Simulation summary

ωB97M-V/C-PCM//B3LYP-D4 predicts that the cleavage of the Si–N bond by H3PO4 in water for the SiF3-N(CH3)2 cluster model of SiCN (3 further explicit waters, etchant at 1 mol/L, associative path) (remark: this method missed its lab check; the change with temperature is unreliable; another path, with a much lower barrier, may be taken instead; rough, as its top isn't a saddle; ωB97M-V's Si-N barriers are far below those from measured etch rates) has a log10 of the Eyring rate per bond in s⁻¹ (80 °C, 1 mol/L of etchant) of 2.5 and a log10 of the Eyring rate per bond in s⁻¹ (160 °C, 1 mol/L of etchant) of 4.7.

LC-ωPBE-D3(BJ)/SMD//B3LYP-D4 predicts that hydrolysis of the In–P bond in the InP cluster model In(OH)2(H2O)-PH2 by H2O in aqueous solution (no further explicit waters, etchant at 1 mol/L, hydrolysis) (remark: this method missed its lab check; the change with temperature is unreliable; the metal has fewer neighbors than in many solids, so may react far more easily than its film; the metal may hold too few waters; ωB97M-V's barriers on metals are below measured ones) has a log10 of the Eyring rate per bond in s⁻¹ (80 °C, in pure water) of -1.9 and a log10 of the Eyring rate per bond in s⁻¹ (160 °C, in pure water) of -0.2.

ωB97M-V/C-PCM//B3LYP-D4 predicts that Si-Ge bond breaking by HF2⁻(aq) in SiGe modeled as a Si(OH)3-Ge(GeH3)3 cluster (3 further explicit waters, etchant at 1 mol/L, associative path) (remark: this method missed its lab check; the change with temperature is unreliable; ωB97M-V's barriers for Ge and SiGe are far above those from measured etch rates) has a log10 of the Eyring rate per bond in s⁻¹ (80 °C, 1 mol/L of etchant) of 3.7.

PBE0-D3(BJ)/SMD//B3LYP-D4 predicts that the aqueous cleavage of the Sc-N bond of ScCl2(H2O)-NHSc(OH)2(H2O) (a cluster model of ScN) by F⁻ (3 further explicit waters, etchant at 1 mol/L, a path on which the metal first binds the new group) (remark: this method missed its lab check; the change with temperature is unreliable; the metal has fewer neighbors than in many solids, so may react far more easily than its film; the metal may hold too few waters; ωB97M-V's barriers on metals are below measured ones; forms with a further bridge, which can be much lower, were left out) has a log10 of the Eyring rate per bond in s⁻¹ (80 °C, 1 mol/L of etchant) of 4.5.

ωB97M-V/SMD//B3LYP-D4 predicts that the reaction [Al(OH)3–OSi(OH)3]⁻(aq) + HCl(aq) (Al–O cleavage, Al silicate cluster model) (3 further explicit waters, etchant at 1 mol/L, its parts already together, a path on which the metal first binds the new group) (remark: this method missed its lab check; the change with temperature is unreliable; the metal has fewer neighbors than in many solids, so may react far more easily than its film; the metal may hold too few waters; ωB97M-V's barriers on metals are below measured ones; forms with a further bridge, which can be much lower, were left out) has a log10 of the Eyring rate per bond in s⁻¹ (80 °C, 1 mol/L of preassociated etchant) of 5.5.

r²SCAN-D4/SMD//B3LYP-D4 gives the cleavage of the Si–Si bond in the Si cluster model Si(SiH3)F2-SiH3 by aqueous OH⁻ (2 further explicit waters, etchant at 1 mol/L, associative path) (remark: this method missed its lab check; the change with temperature is unreliable) a log10 of the Eyring rate per bond in s⁻¹ (80 °C, 1 mol/L of etchant) of 6.6.

ωB97M-V/C-PCM//B3LYP-D4 predicts that the aqueous cleavage of the W-O bond of WO2(OH)-OWO2OH (a cluster model of WO3) by OH⁻ (3 further explicit waters, etchant at 1 mol/L, hydrolysis) (remark: this method missed its lab check; the change with temperature is unreliable; the vibrations don't confirm a saddle; the metal has fewer neighbors than in many solids, so may react far more easily than its film; the metal may hold too few waters; ωB97M-V's barriers on metals are below measured ones; forms with a further bridge, which can be much lower, were left out) has a log10 of the Eyring rate per bond in s⁻¹ (80 °C, 1 mol/L of etchant) of 8.2.

LC-ωPBE-D3(BJ)/SMD//B3LYP-D4 predicts that the oxidation by H2O2(aq) combined with H3O⁺ of the indium-arsenic bond in the In(OH)2(H2O)-AsH2 cluster used to model InAs (3 further explicit waters, etchant at 1 mol/L, its parts already together, multistep oxidation) (remark: this method missed its lab check; the change with temperature is unreliable; B3LYP-D4 and ωB97M-V disagree, so the saddle may be misplaced; the metal has fewer neighbors than in many solids, so may react far more easily than its film; the metal may hold too few waters; ωB97M-V's barriers on metals are below measured ones) has a log10 of the Eyring rate per bond in s⁻¹ (80 °C, 1 mol/L of preassociated etchant) of -5.0.

r²SCAN-D4/SMD//B3LYP-D4 gives GeH2(SiH3)-H + CH3CO3H + HF in water, oxidation at the Ge-H bond (cluster model of SiGe) (3 further explicit waters, etchant at 1 mol/L, its parts already together, one-step oxidation) (remark: this method missed its lab check; the change with temperature is unreliable; B3LYP-D4 and ωB97M-V disagree, so the saddle may be misplaced; ωB97M-V's barriers for Ge and SiGe are far above those from measured etch rates) a log10 of the Eyring rate per bond in s⁻¹ (80 °C, 1 mol/L of preassociated etchant) of 1.6.

r²SCAN-D4/SMD//B3LYP-D4 predicts that the reaction in which HF2⁻, accompanied by NH4⁺, splits the Si–N bond of the silicon nitride model fragment Si(OH)2F-NHSiH3 in an aqueous medium (3 further explicit waters, etchant at 1 mol/L, its parts already together, associative path) (remark: this method missed its lab check; the change with temperature is unreliable; ωB97M-V's Si-N barriers are far below those from measured etch rates) has a log10 of the Eyring rate per bond in s⁻¹ (80 °C, 1 mol/L of preassociated etchant) of 6.4.

ωB97M-V/C-PCM//B3LYP-D4 predicts that the aqueous cleavage of the Ge-Ge bond of Ge(GeH3)(OH)2-GeH3 (a cluster model of germanium) by water (6 further explicit waters, in pure water, direct path with no adduct) (remark: this method missed its lab check; the change with temperature is unreliable; ωB97M-V's barriers for Ge and SiGe are far above those from measured etch rates) has a log10 of the Eyring rate per bond in s⁻¹ (80 °C, in pure water) of -8.3 and a log10 of the Eyring rate per bond in s⁻¹ (160 °C, in pure water) of -6.3.

ωB97M-V/C-PCM//B3LYP-D4 predicts that the aqueous H2O2 etch step on an oxidized Mo nitride surface (cluster MoO2(OH)-NHMoO2OH, Mo-N bond broken, O-O bond kept) (3 further explicit waters, etchant at 1 mol/L, a path on which the metal first binds the new group) (remark: this method missed its lab check; the change with temperature is unreliable; the metal has fewer neighbors than in many solids, so may react far more easily than its film; the metal may hold too few waters; ωB97M-V's barriers on metals are below measured ones; forms with a further bridge, which can be much lower, were left out) has a log10 of the Eyring rate per bond in s⁻¹ (80 °C, 1 mol/L of etchant) of 7.6.

ωB97M-V/C-PCM//B3LYP-D4 gives the aqueous cleavage of the Ge-O bond of Ge(GeH3)(OH)2-OGeH3 (a cluster model of germanium's native oxide) by acid hydrolysis with H3O⁺ (3 further explicit waters, etchant at 1 mol/L, associative path) (remark: this method missed its lab check; the change with temperature is unreliable; probably too high, as the hydronium must stay beside the bond) a log10 of the Eyring rate per bond in s⁻¹ (80 °C, 1 mol/L of etchant) of 4.6 and a log10 of the Eyring rate per bond in s⁻¹ (160 °C, 1 mol/L of etchant) of 4.1.

PBE0-D3(BJ)/SMD//B3LYP-D4 gives acid hydrolysis of the Ge-Ge bond of Ge(GeH3)2(OH)-GeH3 with H3O⁺ in aqueous solution (germanium cluster model) (3 further explicit waters, etchant at 1 mol/L, direct path with no adduct) (remark: this method missed its lab check; the change with temperature is unreliable; probably too high, as the hydronium must stay beside the bond; ωB97M-V's barriers for Ge and SiGe are far above those from measured etch rates) a log10 of the Eyring rate per bond in s⁻¹ (80 °C, 1 mol/L of etchant) of -13.1 and a log10 of the Eyring rate per bond in s⁻¹ (160 °C, 1 mol/L of etchant) of -10.2.

PBE0-D3(BJ)/SMD//B3LYP-D4 predicts that aqueous H2O2 oxidation, with HCl participating, of the Si–Ge bond in a cluster mimicking SiGe (SiH2(OH)-GeH3) (3 further explicit waters, etchant at 1 mol/L, its parts already together, multistep oxidation) (remark: this method missed its lab check; the change with temperature is unreliable; ωB97M-V's barriers for Ge and SiGe are far above those from measured etch rates) has a log10 of the Eyring rate per bond in s⁻¹ (80 °C, 1 mol/L of preassociated etchant) of 1.0.

r²SCAN-D4/SMD//B3LYP-D4 gives Si–O bond cleavage in Si(OH)3-OGa(OH)2(H2O) (gallium silicate cluster model) by H3PO4 in aqueous solution (3 further explicit waters, etchant at 1 mol/L, associative path) (remark: this method missed its lab check; the metal has fewer neighbors than in many solids, so may react far more easily than its film; the metal may hold too few waters; forms with a further bridge, which can be much lower, were left out) a log10 of the Eyring rate per bond in s⁻¹ (25 °C, 1 mol/L of etchant) of 2.5.

r²SCAN-D4/SMD//B3LYP-D4 gives the cleavage of the Ge–Si bond by HF in water for the Ge(SiH3)(OH)2-SiH3 cluster model of SiGe (2 further explicit waters, etchant at 1 mol/L, direct path with no adduct) (remark: this method missed its lab check; the change with temperature is unreliable; ωB97M-V's barriers for Ge and SiGe are far above those from measured etch rates) a log10 of the Eyring rate per bond in s⁻¹ (80 °C, 1 mol/L of etchant) of -10.5.

DLPNO-CCSD(T)/CBS//B3LYP-D4 plus ωB97M-V/SMD solvation predicts that the cleavage of the Ga–As bond by HF in water for the Ga(OH)2(H2O)-AsH2 cluster model of GaAs (1 further explicit water, etchant at 1 mol/L, a path on which the metal first binds the new group) (remark: this method missed its lab check; the change with temperature is unreliable; the metal has fewer neighbors than in many solids, so may react far more easily than its film; the metal may hold too few waters; ωB97M-V's barriers on metals are below measured ones) has a log10 of the Eyring rate per bond in s⁻¹ (80 °C, 1 mol/L of etchant) of 0.6.

r²SCAN-D4/SMD//B3LYP-D4 predicts that the aqueous SiF3-CH2Si(OH)3 + H2O reaction (Si–C cleavage, cluster model of SiC or SiCO) (3 further explicit waters, in pure water, associative path) (remark: this method missed its lab check; the change with temperature is unreliable) has a log10 of the Eyring rate per bond in s⁻¹ (80 °C, in pure water) of -8.4 and a log10 of the Eyring rate per bond in s⁻¹ (160 °C, in pure water) of -6.1.

r²SCAN-D4/SMD//B3LYP-D4 predicts that the aqueous cleavage of the Si-P bond of SiH2(OH)-PH2 (a cluster model of phosphorus-doped silicon) by OH⁻ with N(CH3)4⁺ (3 further explicit waters, etchant at 1 mol/L, its parts already together, associative path) (remark: this method missed its lab check; the change with temperature is unreliable) has a log10 of the Eyring rate per bond in s⁻¹ (80 °C, 1 mol/L of preassociated etchant) of 4.4.

LC-ωPBE-D3(BJ)/SMD//B3LYP-D4 gives the aqueous cleavage of the Si-O bond of Si(OH)3-OH by OH⁻ with N(CH3)4⁺ (3 further explicit waters, etchant at 1 mol/L, its parts already together, associative path) (remark: this method missed its lab check; the change with temperature is unreliable) a log10 of the Eyring rate per bond in s⁻¹ (80 °C, 1 mol/L of preassociated etchant) of 4.9.

LC-ωPBE-D3(BJ)/SMD//B3LYP-D4 gives the combined attack of H3PO4 and H3O⁺ on a Si(OH)F2-OSiH3 cluster representing SiO2 with Si–O bond rupture in aqueous medium (3 further explicit waters, etchant at 1 mol/L, its parts already together, associative path) (remark: this method missed its lab check; the change with temperature is unreliable) a log10 of the Eyring rate per bond in s⁻¹ (80 °C, 1 mol/L of preassociated etchant) of 1.5 and a log10 of the Eyring rate per bond in s⁻¹ (160 °C, 1 mol/L of preassociated etchant) of 1.7.

PBE0-D3(BJ)/SMD//B3LYP-D4 predicts that the aqueous cleavage of the Si-N bond of Si(NHSiH3)(OH)2-NHSiH3 (a cluster model of silicon nitride) by HF2⁻ with NH4⁺ (3 further explicit waters, etchant at 1 mol/L, its parts already together, associative path) (remark: this method missed its lab check; the change with temperature is unreliable; ωB97M-V's Si-N barriers are far below those from measured etch rates) has a log10 of the Eyring rate per bond in s⁻¹ (80 °C, 1 mol/L of preassociated etchant) of 3.6.

PBE0-D3(BJ)/SMD//B3LYP-D4 gives Mo-O bond breaking by OH⁻(aq) in MoO3 modeled as a MoO2(OH)-OMoO2OH cluster (6 further explicit waters, etchant at 1 mol/L, hydrolysis) (remark: this method missed its lab check; the change with temperature is unreliable; the metal has fewer neighbors than in many solids, so may react far more easily than its film; the metal may hold too few waters; ωB97M-V's barriers on metals are below measured ones; forms with a further bridge, which can be much lower, were left out) a log10 of the Eyring rate per bond in s⁻¹ (80 °C, 1 mol/L of etchant) of 9.5.